[PBEsol on r2SCAN geometries] MoP in P-6m2, Cr impurity, rich limits from the elemental reference phases or the onset of spontaneous vacancy formation, neglecting secondary compound phases (remark: the same calculation in r2SCAN missed its lab check): equilibrium activation energy Q for diffusion via Mo vacancies in the Mo-rich limit, measured from its lowest-energy site = 6.49 eV, equilibrium activation energy for diffusion by the Mo vacancy mechanism, relative to its most stable site (P-rich limit) = 4.97 eV
[r²SCAN] MoSi2 in I4/mmm, Hf impurity, rich limits from the elemental reference phases or the onset of spontaneous vacancy formation, neglecting secondary compound phases (remark: this method missed its lab check; may not be converged with the cell's size; this route is in doubt): equilibrium activation energy Q for diffusion via Mo vacancies in the Mo-rich limit, measured from its lowest-energy site = 10.34 eV, equilibrium activation energy for diffusion by the Mo vacancy mechanism, relative to its most stable site (Si-rich limit) = 8.66 eV